Simulation summary

formula  symmetry  case  method  remark  result
orthorhombic ordered HfSi0.5Ge0.5  Amm2, orthorhombic  on the lattice of Ti2SiGe  optB88-vdW  doubtful  mean Fermi speed 5.036 10⁵ m/s
tetragonal LaHf2Ni  P4/mmm, tetragonal  -  HSE06  doubtful  mean Fermi speed 3.419 10⁵ m/s
orthorhombic AgAl3  Pmmm, orthorhombic  -  r2SCAN  doubtful  mean Fermi speed 11.96 10⁵ m/s
hexagonal Ba3Y  P-6m2, hexagonal  -  HISS  doubtful  mean Fermi speed 1.606 10⁵ m/s
cubic LiCu3  Pm-3m, cubic  +1.2% shear strain between [110] and [001]  WC  doubtful  mean Fermi speed 7.368 10⁵ m/s
tetragonal TiHf2Ga  P4/mmm, tetragonal  -  r2SCAN+SOC  doubtful  mean Fermi speed 2.436 10⁵ m/s
cubic GeSb  Fm-3m, cubic  on the lattice of AuSb  LAK  doubtful  mean Fermi speed 14.61 10⁵ m/s
tetragonal Hf2ZrRh  P4/mmm, tetragonal  -  LDA  doubtful  mean Fermi speed 3.303 10⁵ m/s
orthorhombic In  Cmcm, orthorhombic  -  HSE12s  doubtful  mean Fermi speed 14.97 10⁵ m/s
rhombohedral BaLa2Ru  R3m, rhombohedral  -  HSE06  doubtful  mean Fermi speed 3.020 10⁵ m/s
hexagonal LaRu  P6_3/mmc, hexagonal  -  HSE06  -  mean Fermi speed 7.800 10⁵ m/s; modulus of rigidity (Hill average) 26.32 GPa; aggregate Young's modulus Y (VRH) 72.07 GPa; C11 116.8 GPa; C12 74.35 GPa; C13 58.03 GPa
cubic SrZn2In  F-43m, cubic  -  HISS  doubtful  mean Fermi speed 10.46 10⁵ m/s